Crystal	Symmetry	Case	Method	Remark	Result
H2O adsorbed on AlN(10-10), with one OH on each top Al and one H on each top N	-	coverage 1.08 per nm², intact	HSE06-D3//r²SCAN+rVV10	not checked against measurements; the surface is metastable, as it has a lower form	electronic adsorption energy ΔE_ads, exothermic negative -0.56 eV
a-HfO2 surface terminated by OH (6.7 nm⁻²), with Ru(dmbd)(CO)2 chemisorbed through loss of CO from Ru(dmbd)(CO)3	-	reaction Ru(dmbd)(CO)2* + H2 → Ru(dmbd)(CO)2(H2) (which leaves the surface), surface cell area 1.19 nm²	r²SCAN+rVV10	not checked against measurements; one patch of a glass that a learned potential made; the precursor's own reaction is doubtful; the reference surface relaxed to a lower form	E(adsorbed products) − E(separated reactants) -0.06 eV; overall energy change of reaction from isolated reactants to isolated products 0.95 eV; energy required to desorb the gaseous product 1.01 eV
gas-phase reaction MgCp(NH2) → MgCp + NH2	-	-	a collision-limit estimate on PBE0-D3(BJ)	not checked against measurements	log₁₀ of the upper-bound high-pressure-limit rate coefficient in s⁻¹ at 200 °C -20.2; log₁₀ of the upper-bound high-pressure-limit rate coefficient in s⁻¹ at 300 °C -13.8; log₁₀ of the upper-bound high-pressure-limit rate coefficient in s⁻¹ at 400 °C -9.3
(N2)_i in amorphous In–Ga–Zn–O (In:Ga:Zn = 1:4:1)	-	EF = E_CBM, with respect to N2(g), site bordering a void, geometry at charge 0: N2 molecule, both N atoms without metal bonds	HISS	a learned potential made the glass; not checked against measurements; without dispersion; one site in one model	defect formation energy E^f[X^q] for q = 0 0.90 eV
TaN	P-6m2	O trapped at a vacancy of Ta, O next to 2 Ta and 4 N	DFT-r2SCAN	-	smallest ħω of the three localized O modes in a rigid host lattice 53 meV; O vibrational energy ħω (middle of three modes, frozen host lattice) 76 meV; energy of the highest of the three local vibrational modes of O in a frozen host lattice 98 meV
low quartz (silicon dioxide)	-	silicon–oxygen divacancy, charge -1, spin 1/2, about C1 symmetry, nucleus: Si with 4 O at 1.60 to 1.65 Å, 3.74 Å from the atom with the most spin	r²SCAN on HSE06 geometries	the isotropic part lacks core polarization	²⁹Si Fermi contact term 9.87 MHz; ²⁹Si anisotropic hyperfine parameter b (with A∥ = a + 2b) -3.28 MHz
scission of surface-bound Co(CO)(NO) into surface-bound Co(NO) and CO on the Co/Si termination of CoSi2(110)	-	-	rev-vdW-DF2	this method puts whole depositions too far uphill	reaction energy with each species adsorbed separately -0.64 eV
amorphous Ga-Zn oxide (Ga:Zn = 1:2)	-	Ga atom (bonded to 4 O at 1.81 to 1.87 Å), defect-free, quenched sample 1	LAK on r²SCAN geometries	such values missed their lab check; a learned potential made the glass	⁷¹Ga C_Q -9.7 MHz
amorphous 2:1:2 indium-gallium-zinc oxide	-	O atom (bonded to 2 In and 2 Zn; 3.70 Å from the defect) at interstitial H (charge -1; as a hydroxyl; nearest metals Ga at 2.5 Å, Ga at 2.6 Å, Zn at 2.7 Å, Zn at 2.7 Å and Zn at 3.0 Å)	HSE06 on r²SCAN geometries	such values missed their lab check; a learned potential made the glass; it may ionize in a larger cell; metals trap two of the electrons, and in HSE06 such forms are almost never as stable as charge +1; includes a lasting rearrangement of the glass	¹⁷O quadrupole coupling C_Q (eQV_zz/h) -1.84 MHz
La-doped m-Hf0.5Zr0.5O2 (space group P21/c), 6.25 cat.% La, with 1.56% compensating and 1.56% uncompensated vacancies on the O sites	-	cell and ions relaxed to zero stress, single Hf15Zr15La2O62 SQS cell	r²SCAN+rVV10	not checked against measurements; the gap is narrow, which makes responses unsure	orientationally averaged static dielectric constant, clamped cell 19.9; one third of the trace of the optical dielectric tensor 5.17; lowest principal static κ at fixed strain 16.5; middle principal static relative permittivity at fixed strain 20.5; highest principal static relative permittivity at constant strain 22.7
bare W(110)	-	reaction Mo(MeCp)(CO)2(NO) → Mo(MeCp)(CO)(NO)* + CO* (Mo(MeCp)(CO)2(NO) = dicarbonyl(methylcyclopentadienyl)(nitrosyl)molybdenum) at a full inhibitor layer of acetic acid (bound by AcOH → C2H3O2* + ½ H2; 7.4 per nm²), 1.48 nm² cell	rev-vdW-DF2//r²SCAN+rVV10	not checked against measurements; a product has no bond to the surface, and might desorb; the inhibitors move aside, over an unknown barrier	E(adsorbed products) − E(separated reactants) 1.46 eV
amorphous InGaZnO4	-	O atom (of a hydroxyl; neighbours Zn at 1.95 Å (which has 4 O), In at 2.11 Å (6 O), In at 2.41 Å (6 O); H at 0.979 Å; 0.98 Å from the defect) at interstitial H (charge +1; as a hydroxyl; nearest metals Zn at 2.3 Å, Zn at 2.5 Å, In at 2.5 Å, In at 2.6 Å and In at 2.8 Å)	LAK ΔSCF on r²SCAN geometries	a learned potential made the glass; without the cell's charged background, about 0.2 eV higher per unit of positive charge	ΔBE(O 1s) relative to the O mean in the defect-free film 1.15 eV